Simulation summary

Q: What does r²SCAN give for a Zn atom (bonded to 3 O; to 4 O without the defect; 2.28 Å from the defect) at an O vacancy (charge +2; the missing O was bonded to 2 Ga and 1 Zn; nearest metals Ga at 2.2 Å, Zn at 2.3 Å, Ga at 2.6 Å, Zn at 3.0 Å and Ga at 3.3 Å) in InGaZnO₄ (amorphous, low density, 5.24 g/cm³) (remark: not checked against measurements; a learned potential made the glass; the structure isn't a minimum in HSE06; includes a lasting rearrangement of the glass; without the cell's charged background, about 0.2 eV higher per unit of positive charge; with the core hole its sign may differ)?
A: The initial-state chemical shift of the Zn 1s binding energy from its mean in the defect-free film is 0.10 eV and the ΔEB(Zn 1s, initial state) with respect to the same site in the defect-free cell is -0.03 eV.